{"compound": "Pt2Ir4Rh3", "space_group": "C2/m", "method": "r²SCAN", "zz component of the Pt electric-field-gradient tensor in its principal axis system [×10²¹ V/m²]": 0.53, "asymmetry parameter of the electric field gradient at Pt": 0.30}
{"compound": "Cu6PdMn", "space_group": "P-6m2", "method": "r2SCAN with spin–orbit coupling", "orbital magnetic moment of manganese with spins along c [μ_B]": 0.009, "mL(Mn) with spins along the a direction [μ_B]": 0.010}
{"compound": "ZnGdAsO", "space_group": "P4/nmm", "method": "r²SCAN", "antiferromagnetic ordering temperature [K]": 2.1}
{"compound": "FeTi6Te2", "space_group": "P-62m", "method": "r2SCAN with spin–orbit coupling", "orbital magnetic moment of iron with spins along c [μ_B]": 0.036, "mL(Fe) with spins along the a direction [μ_B]": 0.033}